Computed values

DFT-r2SCAN run on La solute in Au finished: concentration derivative of the stacking fault energy = -4.720 mJ/m² per at.%, stacking-fault formation energy per unit area in the pure metal = 32.428 mJ/m², solute misfit volume = 16.958 Å³